crystal; symmetry; system; method; remark; result; lab value
Ag1 Ni1 Ti1; I4mm; -; SCAN+rVV10; -; formation energy -0.22 eV/atom; -
P1 Rh1 S1; P2₁3; -; WC; doubtful: it includes the strain energy of another functional's geometry; formation energy -0.84 eV/atom; -
Al6 As1 P2 Sb3; P3m1; -; SevenNet-l3i5 (machine-learned potential); without LO-TO splitting; highest zone-center phonon 402 cm-1; -
Cl6 Cs1 Sb1; R-3; -; DFT-PBEsol; without LO-TO splitting; highest zone-center phonon 319 cm-1; -
CsHSe; P-1; -; AM05; -; volume 34.8 Å³/atom; -
C4 Mo2 Si1 Zr1; P3m1; -; DFT-PBEsol; -; theoretical band gap 0.00 eV; -
Au1 Bi3 Co1; P2₁/m; +1% (001) biaxial strain; DFT-r2SCAN; -; "density of states within about 0.2 eV of the Fermi level 0.568 states/eV per atom; energy relative to the unstrained cell 1.173 meV/atom; mean in-plane stress, positive in tension 0.830 GPa"; -
Bi1 Cu2 Li1 S4; I-42m; -; PET-MAD-S 1.6 (machine-learned potential); without LO-TO splitting; highest zone-center phonon 386 cm-1; -
rock-salt ScN; Fm-3m; +4.5% uniaxial strain along [111], other dimensions held; SOGGA; -; theoretical band gap 0.00 eV; unstrained ScN (Fm-3m): band gap 0.9 eV
Hf1 N1 Zr2; C2; under uniaxial strain of +0.5% in the [100] direction; DFT-PBEsol; -; "density of states within about 0.2 eV of the Fermi level 0.599 states/eV per atom; energy relative to the unstrained cell 0.239 meV/atom; uniaxial stress, positive in tension 0.863 GPa"; -
Ga2 Ni3 Zn1; P-3m1; -; SevenNet-0 (machine-learned potential); -; volume 12.3 Å³/atom; -
Al1 As3 Ga1 In1; Cm; -; DFT-r2SCAN; -; formation energy -0.48 eV/atom; -
Cu2 Hg1 Te2; Pmmn; -; DFT-HSE06; -; theoretical band gap 0.00 eV; -
HfTiNi6; P-6m2; -; DFT-r2SCAN; doubtful; resistivity at 300 K 22.2 μΩ cm; -
Cu1 Nb1 Ru2; P4/mmm; -; MACE-MPA-0 (machine-learned potential); "doubtful: it relaxed to a cell whose proportions differ from the given one's by over 8%; without LO-TO splitting"; highest zone-center phonon 227 cm-1; -
Ba1 Bi1 O6 Sr1 Ta1; Cm; -; DFT-r2SCAN; -; "mean distance from Ba to its 5 nearest neighbours 2.751 Å; mean distance from Sr to its 5 nearest neighbours 2.585 Å"; -
rhombohedral LaGaO₃; -; +3.6% (0001) biaxial strain; DFT-PBEsol; -; "lowest optical phonon at the zone centre (negative if imaginary) 65.69 cm⁻¹; mean electronic relative permittivity 5.226; long-wavelength refractive index (mean over directions) 2.286; birefringence (extraordinary less ordinary index) -0.084"; -
La2 Os1 Pd1; Amm2; -; DFT-PBEsol; doubtful: it relaxed to a cell whose proportions differ from the given one's by over 8%; volume 23.4 Å³/atom; -
YInO3; Pnma; +0.75% shear strain between [001] and [010]; DFT-r2SCAN; -; theoretical smallest direct gap 3.429 eV; -
O1 Y3; R-3c; -; DFT-PBEsol; -; density of states within about 0.2 eV of the Fermi level 1.054 states/eV per atom; -
Ag2 Cd1 Pb1 Te4; I-42m; -; DFT-HSE06; -; density of states within about 0.2 eV of the Fermi level 0.039 states/eV per atom; -
Hf2PtNiGe2; P-4m2; -; DFT-r2SCAN; -; formation energy -0.92 eV/atom; -
LiLuOS; P4/nmm; -; DFT-r2SCAN; -; "density 6.361 g/cm³; mean distance to the nearest neighbour 2.291 Å; lattice constant a 3.762 Å; lattice constant c 8.483 Å; mean distance from the Lu site to its 4 nearest neighbours 2.184 Å"; -
Li1 Ru1 Zn2; Fm-3m; -; DFT-r2SCAN; -; volume 13.2 Å³/atom; -
TaNTe; R-3m; -; rev-vdW-DF2; -; volume 18.7 Å³/atom; -
K2PtC2; P-3m1; -; rMS-RPBEl; -; volume 25.8 Å³/atom; -
Ta2CrRu; Fm-3m; -; PBEsol+DMFT; -; "largest lasting moment of a d shell in the paramagnet 0.069 μB; largest instantaneous moment of a d shell 1.793 μB; mass enhancement of the quasiparticles 1.106"; -
Ag2 Pb1 Te4 Zn1; I-42m; pressure: 4 GPa; r²SCAN+SOC; -; density of states within about 0.2 eV of the Fermi level 0.203 states/eV per atom; -
Al1 Ga5 Sb6; P31m; -; DFT-r2SCAN; -; hole mass (harmonic mean over directions) 0.097 m_e; -
B5N2P2As; I-4m2; at 2.5 GPa; GFN1-xTB (tight binding); -; lowest optical phonon at the zone centre (negative if imaginary) 166.8 cm⁻¹; -
Cd1 Hg1 S4 Zn2; I-4; -; DFT-PBEsol; doubtful; static dielectric constant 11.7; -
Ba1 Ga1 Si1 Zn2; I4mm; -; DFT-r2SCAN; -; lowest optical phonon at the zone centre (negative if imaginary) 78.39 cm⁻¹; -